{"formula": "K3CuNi2F9", "sg": "C2/m", "xc": "r²SCAN+U", "net magnetization [Bohr magnetons per atom]": 0.00}
{"formula": "SrLa2Co3O9", "sg": "P-1", "xc": "r²SCAN+U", "net magnetization [Bohr magnetons per atom]": 0.47}
{"formula": "AgSO4 (silver(II) sulfate)", "sg": "I-4", "xc": "r2SCAN", "net magnetization [Bohr magnetons per atom]": 0.00}
{"formula": "EuHg3", "sg": "P6_3/mmc", "xc": "r2SCAN", "net magnetization [Bohr magnetons per atom]": 0.00}